Computed values

Within r2SCAN on HSE06 geometries, the (W(Hf) + Mg(Hf)) complex in hafnium zirconate (HfZrO4) (space group Pc) (polar orthorhombic phase, Hf and Zr in alternate (001) planes, charge -1, spin 1/2, about C1 symmetry, nucleus: O with 1 W at 1.92 Å and 2 Zr at 2.11 to 2.19 Å, 1.92 Å from the atom with the most spin) (remark: in a test radical the isotropic part was over 25% off the all-electron value) is found to have a ¹⁷O A_iso of 0.17 MHz and an anisotropic ¹⁷O hyperfine coupling constant b (A∥ = a + 2b) of -4.08 MHz.
The Os(Ga) defect in beta-gallia (space group C2/m) (charge +1, spin 1, on the Ga site with 6 O at a mean 2.00 Å, about Cs symmetry, nucleus: O with 3 Ga at 1.90 to 2.17 Å and 1 Os at 1.98 Å, 1.98 Å from the atom with the most spin) was studied in HSE06, where its ¹⁷O A_iso equals -0.52 MHz, its anisotropic ¹⁷O hyperfine coupling constant b (A∥ = a + 2b) equals 3.45 MHz, its oxygen-17 quadrupole coupling constant (QCC) equals -2.55 MHz, its EFG asymmetry parameter η equals 0.83, its Voronoi spin population of the atom equals 0.082 electrons and its p-projected spin magnetization within the atom's PAW sphere equals 0.035 electrons.
The Ir(i) defect in sapphire (aluminium oxide) (charge -2, spin 1/2, about C1 symmetry, nucleus: O with 4 Al at 1.88 to 2.02 Å, 2.51 Å from the atom with the most spin) was studied in r2SCAN on HSE06 geometries (remark: a lower, rearranged state exists; in a test radical the isotropic part was over 25% off the all-electron value), where its ¹⁷O A_iso equals -132 MHz and its anisotropic ¹⁷O hyperfine coupling constant b (A∥ = a + 2b) equals -14.2 MHz.
The (Ti(Zr) + F(O)) complex in baddeleyite (zirconium oxide) (charge 0, spin 1/2, on the O site with 3 Zr at a mean 2.09 Å, about C1 symmetry, nucleus: O with 2 Zr at 2.05 to 2.06 Å and 1 Ti at 2.08 Å, 2.08 Å from the atom with the most spin) was studied in r2SCAN on HSE06 geometries (remark: in a test radical the isotropic part was over 25% off the all-electron value), where its ¹⁷O A_iso equals 2.47 MHz and its anisotropic ¹⁷O hyperfine coupling constant b (A∥ = a + 2b) equals -0.88 MHz.